Crystal & Space group & System & Method & Remark & Result \\
\hline
Pt2AuAg & P2/m & shear strain of +5.4% between the [010] and [001] directions & DFT-LDA & doubtful & mean Fermi velocity 6.432 10⁵ m/s \\
Sc5Al2N7 & C2/m & - & r2SCAN meta-GGA & - & hole mass (harmonic mean over directions) 0.405 m_e \\
LaBiAl2O6 & R32 & -1% biaxial strain in the (0001) plane & MACE-MPA-0 (machine-learned potential) & - & volume 11.0 Å³/atom \\
ZrSiC2 & P3m1 & - & GGA-PBEsol & - & lattice constant a 3.299 Å; lattice constant c 11.17 Å; density 4.522 g/cm³; mean distance to the nearest neighbour 1.988 Å \\